First-principles data

TaB, (001) film, about 8 Å thick, with Mo for the outermost Ta by RPBE → density of electronic states g(E) within roughly 0.2 eV on either side of the Fermi level 0.525 states/eV per atom
1T-TiSe2, free-standing 2D crystal, thickness 1 layer by optB88-vdW → density of electronic states g(E) within roughly 0.2 eV on either side of the Fermi level 0.254 states/eV per atom
Co2Cu [C2/m, monoclinic], (001) slab, 11.3 Å thick film by RPBE → density of electronic states g(E) within roughly 0.2 eV on either side of the Fermi level 0.949 states/eV per atom, spin polarization around the Fermi energy -65.77 %, largest atomic spin magnetic moment 1.827 μB
W3Ge2Si4, slab cut parallel to the (100) plane, thickness ≈ 12 Å, indexed as {112} in the underlying tetragonal cell, Ta substituted for the outermost Si by revPBE → density of electronic states g(E) within roughly 0.2 eV on either side of the Fermi level 0.384 states/eV per atom
SrGa2H2 [P-3m1] by PBE+rVV10L → density of electronic states g(E) within roughly 0.2 eV on either side of the Fermi level 0.052 states/eV per atom
orthorhombic MoGe2, (100) slab, 12.6 Å thick film by GGA-PBE → density of electronic states g(E) within roughly 0.2 eV on either side of the Fermi level 0.478 states/eV per atom
Ga3Ge2 [R-3m, rhombohedral] by GGA-PBE → density of electronic states g(E) within roughly 0.2 eV on either side of the Fermi level 0.426 states/eV per atom
B1 ScP, (001) slab, 8.0 Å thick film by r²SCAN → density of electronic states g(E) within roughly 0.2 eV on either side of the Fermi level 0.071 states/eV per atom
ordered Hf0.5Zr0.5 [P-6m2, hexagonal], (11-20) slab, 6.3 Å thick film by GGA-PBEsol (remark: doubtful) → density of electronic states g(E) within roughly 0.2 eV on either side of the Fermi level 1.116 states/eV per atom
ordered Ga0.5Al0.5Sb [Cm, monoclinic], (010) slab, 11.0 Å thick film by r²SCAN → density of electronic states g(E) within roughly 0.2 eV on either side of the Fermi level 0.347 states/eV per atom
Rh2CoNi2Al5 [C2/m, monoclinic], (100) slab, 5.9 Å thick film by PW91 → density of electronic states g(E) within roughly 0.2 eV on either side of the Fermi level 0.304 states/eV per atom
PdNi [P-6m2, hexagonal] by GGA-PBEsol → density of electronic states g(E) within roughly 0.2 eV on either side of the Fermi level 1.946 states/eV per atom, average electron speed at the Fermi level 2.166 10⁵ m/s, spin polarization around the Fermi energy -81.63 %, isotropic shear modulus μ (Hill approximation) 64.36 GPa, Hill-averaged Young's modulus 174.9 GPa, elastic stiffness coefficient c11 297.6 GPa